DFT results

With PBEsol, we obtain for the band of the bend of OH bonded to Si (mixed with the Si-O stretch of OH bonded to Si; motion of the slab's own bonds; one mode per cell) at the reacting site after the step O-Hf(C5H5)(NMe2)2* → O-HfH(C5H5)(NMe2)* + MeN=CH2 (earlier: HfCp(NMe2)3 binds at O-H and loses NMe2 as HNMe2) on low-cristobalite SiO2(101) (single-silanol coverage: 4.9 nm⁻²) (1.6 nm² cell) (remark: such values missed their lab check in r2SCAN+rVV10; the product may have lower forms) a harmonic frequency of 992 cm-1.

Calculations on AlSb (F-43m) with Ge on 3.12% of the Al sites (5.4×10²⁰ cm⁻³) (periodic array of neutral dopants, at the undoped r2SCAN+rVV10 lattice, no spin-orbit coupling) with HSE06 on r²SCAN geometries (remark: not checked against measurements) yield an energy of the L valley above the CBM (undoped) of 0.191 eV and an energy separation of the Γ valley from the lowest conduction band minimum in the undoped crystal of 0.527 eV.

With rev-vdW-DF2 on r²SCAN+rVV10 geometries, we obtain for one Si atom on a free-standing trigonal-prismatic (1H) MoS2 monolayer with one missing S in each face at the closest possible spacing (at the transition state for passing through) (remark: bonds of the sheet break open) a net spin magnetic moment μs of 4 μB.

With transition-state theory on r²SCAN+rVV10, we obtain for the reaction O-H* + Al(iBu)3 → O-Al(iBu)2* + isobutane (first ligand exchange) on hydroxylated Al2O3(0001) of the α phase, with 15.3 bridging OH groups per nm² (1.37 nm² cell) (remark: this method missed its lab check on barriers) a log10 of the first-order rate constant in s⁻¹ for barrier crossing from the adsorbed state at 100 °C of 3.3, a log10 of the first-order rate constant in s⁻¹ for barrier crossing from the adsorbed state at 200 °C of 5.3, a log10 of the first-order rate constant in s⁻¹ for barrier crossing from the adsorbed state at 300 °C of 6.7 and a log10 of the first-order rate constant in s⁻¹ for barrier crossing from the adsorbed state at 400 °C of 7.6.

With rev-vdW-DF2, we obtain for an ordered monolayer of C6H6O (R-OH → RO* + ½ H2, R = phenyl) on Au(111) (clean surface) (3.92 molecules per nm², 2 per cell) (remark: this kind of calculation missed its lab check; without the herringbone reconstruction) a molecular layer thickness, taken as the vertical distance from the uncoated surface's top atom to the layer's top atom, H not counted of 4.8 Å.

Calculations on SiMe3(NMe2) adsorbed on Ge(100)-(2×1), with one SH and one H on each dimer, and every SH on the same side of the row (coverage 0.78 per nm², reacted: SiC5H16N (with H from the surface, unbound)) with RPBE-D3//r²SCAN+rVV10 (remark: not checked against measurements; other products may be lower) yield a reactive adsorption energy from the gas (negative if exothermic) of -0.78 eV.

Calculations on one H2 molecule on free-standing monolayer 1H-MoS2 with a vacancy of one Mo and all its six S neighbours with RPBE-D3(0) on r²SCAN+rVV10 geometries (remark: r2SCAN+rVV10 missed its lab check on the few such cases measured; the molecule can also react with the sheet) yield an E(physisorbed system) − E(clean surface) − E(free adsorbate) of -0.075 eV.

With r²SCAN, we obtain for N on P's site next to interstitial H in zinc-blende GaP in F-43m (charge -1, C2v symmetry, local vibrational mode: the highest of 6, an asymmetric Ga-H-Ga stretch) (remark: the cell may be too small) a harmonic vibrational frequency of 1329 cm-1, a harmonic frequency calculated in the 64-atom host supercell with one k-point of 1337 cm-1 and a harmonic wavenumber with deuterium substituted for the hydrogen atom of the defect of 944 cm-1.

Calculations on an N atom (bonded to 3 C and Al) of intact adsorbed AlH3(NMe3) on adsorbate-free Ru (0001) facet (coverage 0.99 per nm²) with r²SCAN+rVV10 yield a d_N-C of 1.48 Å, a d_N-Al of 1.98 Å and a Δz above the uppermost heavy atom of the adsorbate-free surface of 3.8 Å.

With rev-vdW-DF2, we obtain for AlCl2I adsorbate on NiAl(100), Al-terminated (remark: some starts fell apart, so it may be short-lived) a ΔZPE of adsorption of 0.01 eV, a q_Bader(ads) of -1.32 e, a work function change upon adsorption at one adsorbate per 1.0 nm² of 0.60 eV and an upper end of the adsorbate's harmonic vibrational spectrum of 516 cm-1.

With transition-state theory with Eckart tunneling on ωB97M-V//ωB97X-D3(BJ), we obtain for the vapor-phase conversion of NbI5 to Nb(CH3CH(CH3)O)I4 by protonolysis with CH3CH(CH3)OH (byproduct HI) (remark: this method missed its lab check on rates) a log10(k∞/k_coll) at 100 °C of -5.7, a log10(k∞/k_coll) at 200 °C of -5.9, a log10(k∞/k_coll) at 300 °C of -6.0 and a log10(k∞/k_coll) at 400 °C of -6.0.

With harmonic transition-state theory on RPBE//rev-vdW-DF2, we obtain for the reaction Ni(CH3NC(CH3)NCH2)(Me-amd)* → Ni(Me-amd)* + CH3NC(CH3)NCH2* on Al-terminated Ni2Al3(10-11) (Me-amd: N,N'-dimethylacetamidinate) a log10(k1/s⁻¹), forward step, T = 200 °C of 7.8, a log10(k1/s⁻¹), forward step, T = 300 °C of 8.9, a log10(k1/s⁻¹), forward step, T = 400 °C of 9.7 and a log10 of the reverse rate coefficient in s⁻¹ per surface site at 300 °C, for unit coverages of the reacting species of -1.2.

With BEEF-vdW on rev-vdW-DF2 geometries, we obtain for an ordered monolayer of the amine C8H19N (R-NH2 → RNH2*, R = octyl) on clean θ-TaN(0001) (Ta-terminated) (remark: not checked against measurements; the uncoated surface has a lower, rebuilt form; a small difference, which magnifies errors) an incremental reaction energy per added molecule (3.84 → 4.48 nm⁻², negative if exothermic) of -1.6 eV and an incremental reaction energy per added molecule (4.48 → 5.38 nm⁻², negative if exothermic) of 0.4 eV.

With rev-vdW-DF2, we obtain for CCCHO_ads on rhodium (100) a q_Bader(ads) of -0.87 e, a work function change upon adsorption at one adsorbate per 1.16 nm² of -0.16 eV and an upper end of the adsorbate's harmonic vibrational spectrum of 3009 cm-1.

With harmonic transition-state theory on rev-vdW-DF2, we obtain for the reaction Al(MeCp)I2* → AlI2* + (MeCp)* on Al-terminated D023-ZrAl3(110) (remark: this method missed its lab check on barriers) a log10(k1/s⁻¹), forward step, T = 200 °C of 11.1, a log10(k1/s⁻¹), forward step, T = 300 °C of 11.4, a log10(k1/s⁻¹), forward step, T = 400 °C of 11.6, a log10 of the reverse rate coefficient in s⁻¹ per surface site at 300 °C, for unit coverages of the reacting species of 9.5 and a log10 of the reaction probability per incident gas molecule at 300 °C of 0.0.

With RPBE//rev-vdW-DF2, we obtain for SiH2I2 on Si-terminated TaSi2(10-12) with a preadsorbed CH3 density of 7.9 × 10¹⁴ cm⁻² (1.53 nm² cell) (remark: the same calculation in rev-vdW-DF2 missed its lab check on clean surfaces; the surface itself rearranges; an adsorbed state may be short-lived; it may split as it lands; the layer has a lower arrangement that the search missed) an E_ads (negative if bound) of 0.29 eV.